Calculated properties

[LAK on r2SCAN geometries] amorphous Ga-Zn oxide (Ga:Zn = 1:2), Ga atom (neighbours O at 1.85, 1.90 and 1.92 Å; nearest metal Zn at 2.87 Å; 1.64 Å from the defect) with the most spin in its sphere at an O vacancy (charge +1; the missing O was bonded to 1 Ga and 2 Zn; nearest metals Ga at 1.6 Å, Zn at 1.9 Å, Zn at 2.1 Å, Ga at 2.9 Å and Zn at 3.4 Å) (remark: not checked against measurements; a learned potential made the glass; the isotropic part lacks core polarization; this form is never the stable one in HSE06): ⁶⁹Ga isotropic hyperfine coupling constant = 2591 MHz, smallest-magnitude principal value of the ⁶⁹Ga hyperfine tensor = 2511 MHz, principal value of A(⁶⁹Ga) with the second-largest magnitude = 2513 MHz, ⁶⁹Ga hyperfine tensor eigenvalue of greatest magnitude = 2750 MHz
[transition-state theory with Eckart tunneling on ωB97M-V//ωB97X-D3(BJ)] gas-phase reaction Ti(CH3)(NH2)Cl2 + NH3 → Ti(CH3)(NH2)2Cl + HCl (remark: this method missed its lab check on rates): common logarithm of the high-pressure limiting rate coefficient in cm³ molecule⁻¹ s⁻¹ at 100 °C = -22.6, common logarithm of the high-pressure limiting rate coefficient in cm³ molecule⁻¹ s⁻¹ at 200 °C = -20.7, common logarithm of the high-pressure limiting rate coefficient in cm³ molecule⁻¹ s⁻¹ at 300 °C = -19.4, common logarithm of the high-pressure limiting rate coefficient in cm³ molecule⁻¹ s⁻¹ at 400 °C = -18.4
[DFT-PBEsol] bare Ru(0001), band of the antisymmetric deformation of CH3 bonded to N (mixed with the umbrella of CH3 bonded to N; the higher in wavenumber of 2 such; 16 modes per cell) at the reacting site after the step Ta(NMe2)5 → Ta(NMe2)4* + NMe2*, 1.0 nm² cell (remark: not checked against measurements; another conformer than in r2SCAN+rVV10; the product may have lower forms): infrared intensity I_⊥ (per cell, field perpendicular to the surface plane) = 11 km/mol
[r2SCAN+rVV10] adsorbed W_5 cluster on the clean (001) surface of C54-type TiSi2, most stable structure located, not reacted with the substrate (remark: this method missed its lab check; rests on an intact structure that is metastable against reacting with the surface; the thin slab distorts; the surface is metastable, as it has a lower form): E_b = [n E_adatom/slab − E_cluster/slab − (n − 1) E_slab]/n = 1.42 eV, adatom detachment energy (one atom, final state an isolated adatom) = 1.59 eV, formation energy per atom with respect to bulk metal = 1.85 eV, per-atom atomization energy of the supported cluster, to free atoms and the bare surface = 6.50 eV, energy to split into supported clusters of 3 and 2 atoms = 2.56 eV
[ωB97M-V//r2SCAN+rVV10] clean GaSb(110), reaction Si2H6(g) → SiH3* + SiH3* (dissociative adsorption; SiH3 goes to the Sb atom and SiH3 to the Ga atom) at two bonded surface atoms (bare Ga and bare Sb), 1.58 nm² cell (remark: not checked against measurements): binding energy before reaction (negative if bound) = -0.66 eV, overall reaction energy, from the separated reactants to the product = -0.99 eV
[RPBE on rescaled r2SCAN geometries] PdSi (Pnma, orthorhombic), free-standing (010) nanofilm (thickness 0.69 nm), number of atomic layers N = 4 (remark: this method missed its lab check on elements' work functions): work function Φ = 4.48 eV
[optB88-vdW on rev-vdW-DF2 geometries] bare α-Al2O3(0001), ordered monolayer of the phosphonic acid C11H26NO3P (R-PO(OH)2 → RPO3H* + H*, R = 11-aminoundecyl, H* on a surface anion), 3.41 molecules per nm², 2 per cell (remark: not checked against measurements; protons moved, so the layer isn't quite the equation's product; includes a rearrangement of the surface): monolayer formation energy per molecule from the uncoated substrate and the vapor (negative values favorable) = -5.00 eV
[HISS] Sc substituting for Hf near the a-HfO2/a-InGaZn4O7 interface, in a-HfO2 at 0.7 Å from interface 1, site with 5 bonds to O, E_F set at the a-InGaZn4O7 valence-band edge, against hcp Sc and hcp Hf phases (remark: one site in one model; a hybrid's energy for a metal is a doubtful reference; not checked against measurements): formation energy of the defect with charge q = +1 = -0.19 eV, formation energy of the defect with charge q = 0 = 1.96 eV, formation energy of the defect with charge q = -1 = 3.91 eV
[HSE06 on r2SCAN+rVV10 geometries] zirconium-doped wurtzite ZnO (2.08% of the cation sites) with 2.08% compensating cation vacancies, zero stress, single Zn46ZrO48 SQS, homogeneous polarization switching via the nonpolar h-BN-like phase (remark: not checked against measurements): polarisation switching barrier = 101.8 meV per formula unit
[r2SCAN+rVV10] pyridine adsorbed on Ge(100)-(2×1), with one SH and one H on each dimer, and every SH on the same side of the row, molecular adsorption, coverage 0.78 nm⁻² (remark: at best metastable, as a reacted form is lower in r2SCAN+rVV10): E_def,surf = 0.16 eV, E(adsorbate in adsorbed geometry) − E(relaxed free adsorbate) = 0.01 eV, ΔE_int of the deformed adsorbate and slab = -0.76 eV, adsorption energy contribution from nonlocal vdW correlation = -0.28 eV
[r2SCAN+rVV10] SiH3(NiPr2) adsorbed on α-cristobalite SiO2(101) with 4.9 F per nm², coverage 0.61 per nm², intact: closest nonbonded contact between adsorbate H and surface O = 2.52 Å
[r2SCAN ΔSCF on r2SCAN+rVV10 geometries] Si(100)-(2×1) slab with one OH at the same end of every dimer in a row and one H at the opposite end, Sn atom (in C6H18N3Sn; bonded to 3 N, and to O of the surface) of the adsorbed product of the step O-H* + Sn(NMe2)4 → O-Sn(NMe2)3* + HNMe2, adsorption density 0.85 nm⁻² (remark: its lab check passed, but had no case like this; the surface is metastable, as it has a lower form; its calibration, in a metal, may not carry over; the product may have lower forms; less sure, as electrons probably drifted into a level that the hole pulls down): E_B(Sn 3d5/2) (adsorbate-free surface E_vac = 0, calibrated to one experimental line) = 491.42 eV
[r2SCAN+rVV10//rev-vdW-DF2] Al(CH3CH(CH2)CH3)(hfac) adsorbed on Al/Cu-terminated θ-CuAl2(101), hfac: hexafluoroacetylacetonate (remark: the same calculation in rev-vdW-DF2 missed its lab check): ΔE_form, energy zero set by solid Al and CH4, H2O, HF and H2 gases = 9.41 eV
[LAK] interstitial H in a stack of monoclinic HfO2(010) between Mo(110) electrodes, 3.5 Å from the electrode's outer plane at interface 1, in the monoclinic HfO2, 9.4×10¹³ per cm² (remark: one site in one model; the defect moves or rebonds away from this site): change in the electrode's Bader electron count caused by the defect = -0.78, Bader charge on H = -0.67 e
[DFT-HSE06] MgO (Fm-3m, cubic), C on the O site, N↑ − N↓ equivalent to 1 μB at q = +3 and 2 μB at q = +2, higher-lying local minimum at q = +2 (remark: it has rearranged away from the named sites; one charge is never the lowest (negative U); a lower electronic state was found; such values missed their lab check): relaxation energy in charge state +3, from the equilibrium geometry of charge state +2 = 1.53 eV, S_HR in charge state +3, from the geometry of charge state +2 = 37, effective mode energy in charge state +3, one-dimensional +3/+2 configuration coordinate = 35 meV, relaxation energy in charge state +2, from the equilibrium geometry of charge state +3 = 1.56 eV, S_HR in charge state +2, from the geometry of charge state +3 = 35, effective mode energy in charge state +2, one-dimensional +3/+2 configuration coordinate = 38 meV
[PBE0-D3(BJ)//ωB97X-D3(BJ)] gas-phase DEA channel LaCl3(py) + e⁻ → Cl⁻ + LaCl2(py), py: pyridine (remark: not checked against measurements): thermodynamic energy threshold E_thr at 0 K = 1.48 eV
[r2SCAN-D4//rev-vdW-DF2] solid Ti(C15H39N4Si3)(Me) (C15H39N4Si3 has SMILES C[Si](C)(C)[N-]CCN(CC[N-][Si](C)(C)C)CC[N-][Si](C)(C)C), molecular crystal, space group Pbca, 8 formula units per primitive cell, hypothetical packing copied from the Zr analogue (remark: the same calculation in rev-vdW-DF2 missed its lab check on differences between like compounds): electronic sublimation energy (no vibrational corrections) = 106.2 kJ/mol, ΔH_subl at 298 K (est., static energy less 2RT) = 101.2 kJ/mol, change in D4 dispersion energy on sublimation (static, gas minus crystal) = 79.7 kJ/mol
[DFT-r2SCAN] amorphous In-Ga-Zn oxide (In:Ga:Zn = 2:1:1), In atom (bonded to 6 O; 3.58 Å from the defect) at an O vacancy with one H 2.3 Å away (charge -1; as H on metal; the missing O was bonded to 1 In, 1 Ga and 1 Zn; the metals nearest to the vacant site are Ga at 1.6 Å, In at 1.8 Å, Zn at 2.6 Å, Zn at 2.9 Å and Ga at 3.4 Å) (remark: not checked against measurements; a learned potential made the glass; metals trap two of the electrons, and in HSE06 such forms are almost never as stable as charge +1; without the cell's charged background, about 0.2 eV higher per unit of positive charge; with the core hole its sign may differ): In 1s XPS binding energy shift (initial-state approximation) referenced to the mean of all In sites in the defect-free film = -0.26 eV, change in the atom's initial-state In 1s binding energy on introducing the defect = -0.09 eV
[TASK on r2SCAN+rVV10 geometries] a shorted capacitor of polar (Pca21) Hf0.5Zr0.5O2 (111) between Ru(0001) electrodes, 6 cation planes thick, ordered alloy, hcp Ru strained to fit the film, abrupt single-domain model, polarization counted from cubic fluorite, with Mo in place of all the outermost cations and 1 O added for each outermost cation at its top interface, polarized away from the top interface (remark: not checked against measurements): top-contact Schottky barrier for electrons minus that of the stoichiometric contact = 0.80 eV
[DD-PBE0 on HSE06 geometries] diamond (C), Fe on a lattice site, charge -1, spin 1/2, about C3v symmetry, nucleus: C with 3 C at 1.49 to 1.52 Å and 1 Fe at 1.75 Å, 1.75 Å from the atom with the most spin, mean of 3 alike: carbon-13 contact hyperfine coupling = -13.8 MHz, ¹³C anisotropic hyperfine parameter b (A∥ = a + 2b) = 1.12 MHz, spin density integrated over the atom's Voronoi cell = 0.004 electrons
[binary-encounter-Bethe (BEB) theory on Hartree-Fock orbitals with an ωB97M-V threshold] gaseous MnCp(C2H4)(CO)2, name: dicarbonyl(cyclopentadienyl)(ethylene)manganese (remark: not checked against measurements): peak electron-impact total ionization cross section (TICS) = 23.9 Å², electron energy at the ionization cross section maximum = 85 eV
[harmonic transition-state theory on optB88-vdW//rev-vdW-DF2] reaction Rh(Me-amd)(CO)2* → Rh(CH3NC(CH3)NCH2)(CO)2* + H* on Rh(111) precovered with 10.2 H per nm², 1.57 nm² cell, Me-amd: N,N'-dimethylacetamidinate (remark: the same calculation in rev-vdW-DF2 missed its lab check on clean surfaces' barriers; a ligand is bound by another atom than usual; may be too fast, as any rise to the separated fragments isn't counted): log10 k_fwd (s⁻¹) at 200 °C = 7.8, log10 k_fwd (s⁻¹) at 300 °C = 9.0, log10 k_fwd (s⁻¹) at 400 °C = 9.8
[DFT-HSE06] monoclinic HfO2 (P21/c, monoclinic), Lu on the Hf site adjacent to Ti on the Hf site, charge +2, spin 3/2, about C1 symmetry, nucleus: O with 1 Ti at 2.12 Å and 2 Hf at 2.24 to 2.29 Å, with the most spin: isotropic part of the ¹⁷O hyperfine tensor = -16.1 MHz, uniaxial hyperfine constant b of the oxygen-17 nucleus (A∥ = a + 2b) = -41.5 MHz, ¹⁷O C_Q = -13.9 MHz, EFG asymmetry (V_xx − V_yy)/V_zz = 0.26, spin density integrated over the atom's Voronoi cell = 0.842 electrons, site-projected net spin of s character (PAW sphere) = 0.012 electrons
[DFT-r2SCAN] monoclinic (P21/c) HfO2 with Ce on 12.5% of the cation sites, clamped to the polar phase's (111) plane at +2% biaxial strain, in its own lowest orientation, one quasi-random Hf28Ce4O64 cell (remark: not checked against measurements): calculated energy band gap (counting any defect levels) = 2.5 eV